First-principles data

Crystal	Functional	Remark	RMS deviation of the O vacancy filling reaction energy from its site average (source ½Cl2, q = +2 unfilled and +1 filled, electron chemical potential at the CBM) [eV]
chlorine substituting for oxygen in amorphous indium gallium zinc oxide (In:Ga:Zn = 4:1:1)	HSE06	a learned potential made the glass; not checked against measurements; the sites that gave a value needn't be typical	0.59